First-principles data

At the r2SCAN level, NpMn<sub>2</sub>Si<sub>2</sub> [I4/mmm, no. 139] shows a DOS at the Fermi level (SOC included) of 0.29 per eV per atom.

According to r2SCAN+rVV10, NbNiTe<sub>2</sub> [P2<sub>1</sub>/c, no. 14] has a DOS at the Fermi level (SOC included) of 0.44 per eV per atom.

According to r2SCAN, Y<sub>7</sub>Au<sub>2</sub>Te<sub>2</sub> [Imm2, no. 44] has a DOS at the Fermi level (SOC included) of 0.66 per eV per atom.

At the r2SCAN+rVV10 level, Pd<sub>2</sub>Te<sub>3</sub> [P-3m1, no. 164] shows a DOS at the Fermi level (SOC included) of 0.53 per eV per atom.

At the r2SCAN+rVV10 level, SbP<sub>2</sub> [C2/m, no. 12] shows a DOS at the Fermi level (SOC included) of 0.09 per eV per atom.

At the r2SCAN+rVV10 level, YTe<sub>3</sub> [Cmcm, no. 63] shows a DOS at the Fermi level (SOC included) of 0.22 per eV per atom.

According to r2SCAN, UAl<sub>2</sub> [Fd-3m, no. 227] has a DOS at the Fermi level (SOC included) of 1.51 per eV per atom.

At the r2SCAN level, Sc<sub>3</sub>Te [Cmcm, no. 63] shows a DOS at the Fermi level (SOC included) of 0.72 per eV per atom.

According to r2SCAN, Gd8Sn3O8 [C2/m] has a DOS at the Fermi level (SOC included) of 0.06 per eV per atom.

According to r2SCAN+rVV10, PtCrTe<sub>4</sub> [P2/m, no. 10] has a DOS at the Fermi level (SOC included) of 0.25 per eV per atom.

At the r2SCAN level, YAu<sub>2</sub>GaAl [P4/nmm, no. 129] shows a DOS at the Fermi level (SOC included) of 0.41 per eV per atom.

According to r2SCAN+rVV10, Ge<sub>2</sub>TeSe [Pm, no. 6] has a DOS at the Fermi level (SOC included) of 0.004 per eV per atom.

According to r2SCAN, TaNb4C5 [Immm] has a DOS at the Fermi level (SOC included) of 0.35 per eV per atom and a cohesive energy with SOC of 7.75 eV atom⁻¹.

According to r2SCAN+rVV10, TiTeSe [P2/m, no. 10] has a DOS at the Fermi level (SOC included) of 0.32 per eV per atom.

According to r2SCAN+rVV10, SnAsSe4 [C2/m] has a DOS at the Fermi level (SOC included) of 0.40 per eV per atom.

At the r2SCAN level, Ta<sub>3</sub>SiC<sub>2</sub> [P6<sub>3</sub>/mmc, no. 194] shows a DOS at the Fermi level (SOC included) of 0.48 per eV per atom and a cohesive energy with SOC of 7.65 eV atom⁻¹.

According to r2SCAN, WN [Cm, no. 8] has a DOS at the Fermi level (SOC included) of 0.10 per eV per atom and a cohesive energy with SOC of 6.62 eV atom⁻¹.

According to r2SCAN+rVV10, Hf2Te3 [R-3] has a DOS at the Fermi level (SOC included) of 0.37 per eV per atom.

At the r2SCAN level, YbCu4Cd [F-43m] shows a DOS at the Fermi level (SOC included) of 0.89 per eV per atom.

According to r2SCAN, CaLaBiFeO6 [Pc] has a DOS at the Fermi level (SOC included) of 0.07 per eV per atom.

At the r2SCAN+rVV10 level, ZnTe [Cmcm, no. 63] shows a DOS at the Fermi level (SOC included) of 0.28 per eV per atom.

At the r2SCAN level, Zr<sub>2</sub>Ir<sub>6</sub>B [Fm-3m, no. 225] shows a DOS at the Fermi level (SOC included) of 0.36 per eV per atom and a cohesive energy with SOC of 7.05 eV atom⁻¹.

According to r2SCAN, UCoAs2 [P4/nmm] has a DOS at the Fermi level (SOC included) of 0.59 per eV per atom.

At the r2SCAN level, W<sub>2</sub>CoB<sub>2</sub> [Immm, no. 71] shows a DOS at the Fermi level (SOC included) of 0.49 per eV per atom and a cohesive energy with SOC of 6.85 eV atom⁻¹.